When the (100) facet of NiCu2Al (No. 119) (9.1 Å slab) is calculated with r2SCAN, the surface formation energy is 1.92 J/m2.